{"formula": "non-crystalline In-Zn oxide of metal composition In:Zn = 1:3", "case": "Zn atom (bonded to 3 O; to 4 O without the defect; 2.13 Å from the defect) at an O vacancy with one H 4.1 Å away (charge -1; as H on metal; the missing O was bonded to 1 In and 3 Zn; the metals nearest to the vacant site are In at 1.4 Å, Zn at 1.8 Å, Zn at 2.1 Å, Zn at 2.7 Å and Zn at 3.3 Å)", "xc": "r2SCAN", "remark": "such values missed their lab check; a learned potential made the glass; it may ionize in a larger cell; metals trap two of the electrons, and in HSE06 such forms are almost never as stable as charge +1", "zinc-67 quadrupolar coupling C_Q [MHz]": 28.3, "electric field gradient asymmetry parameter": 0.57}
{"formula": "amorphous mixed oxide of indium, gallium and zinc in the atomic proportions 3:2:1", "case": "O atom (bonded to 2 In and 1 Ga; 3.54 Å from the defect) at interstitial H (charge +1; as a hydroxyl; nearest metals Ga at 2.5 Å, In at 2.6 Å, In at 2.8 Å, In at 3.1 Å and In at 3.3 Å)", "xc": "r2SCAN", "remark": "such values missed their lab check; a learned potential made the glass", "¹⁷O QCC (C_Q) [MHz]": 4.54, "electric field gradient asymmetry parameter": 0.31}
{"formula": "the reaction CN* → C* + N* on Al/Co-terminated CoAl(110) precovered with 6.6 AlCl per nm²", "case": "0.91 nm² cell", "xc": "RPBE//rev-vdW-DF2", "remark": "not checked against measurements; an adsorbed state may be short-lived", "surface reaction energy ΔE, each adsorbate in its own cell [eV]": 0.78}
{"formula": "near-interfacial O-site C in a heterostructure of amorphous Al2O3 on bixbyite-phase In2O3(001)", "case": "2.5 Å away from interface 1, within the bixbyite In2O3", "xc": "HSE06", "remark": "one site in one model; includes a wider rearrangement of the stack; this method missed its lab check", "E(+4/+2) − E_V in bixbyite In2O3 [eV]": 2.24}